Simulation summary

With GGA-PBEsol, we obtain for an iron dopant on a titanium site in Ti3NbN4 in Pm-3m (substitution level 1/12) a density of states N(E) averaged over approximately EF ± 0.4 eV of 0.446 states/eV per atom, a spin polarization ratio near the Fermi energy of -6.37 % and a maximum site-projected spin moment of 2.975 Bohr magnetons. Calculations on a nitrogen dopant on an oxygen site (next to 2 Ru) in RuWO5 in Pmma (substitution level 1/20) with vdW-DF3-opt1 (remark: doubtful: the average over energy may be far from the value at the Fermi level itself, and can even change the other way) yield a density of states N(E) averaged over approximately EF ± 0.4 eV of 0.223 states/eV per atom. Calculations on Si substituting for Ga (site 2 of 3) in Ba2PtPd3Ga4 in C222 (1 in 12) with LDA yield a density of states N(E) averaged over approximately EF ± 0.4 eV of 0.520 states/eV per atom. Calculations on Nb10Ge7 in P-31m with r²SCAN yield a density of states N(E) averaged over approximately EF ± 0.4 eV of 0.496 states/eV per atom. Calculations on an yttrium dopant on a barium site in BaMg2Si2 in I4/mmm (substitution level 1/5) with HSE yield a density of states N(E) averaged over approximately EF ± 0.4 eV of 0.276 states/eV per atom. With HSE, we obtain for PdSnSe4 in P2_1/c a density of states N(E) averaged over approximately EF ± 0.4 eV of 0.296 states/eV per atom. With r²SCAN, we obtain for a nitrogen dopant on a carbon site (next to 1 Hf, 2 Nb and 3 Ta) in HfTa2Nb2C5 in C2/m (substitution level 1/15) a density of states N(E) averaged over approximately EF ± 0.4 eV of 0.294 states/eV per atom. Calculations on an indium dopant on a tin site in VSnS2Se2 in P-3m1 (substitution level 1/4) with r²SCAN+D3(BJ) yield a density of states N(E) averaged over approximately EF ± 0.4 eV of 0.474 states/eV per atom, a spin polarization ratio near the Fermi energy of 53.11 %, a M_tot per cell of 3.597 Bohr magnetons and a maximum site-projected spin moment of 1.330 Bohr magnetons.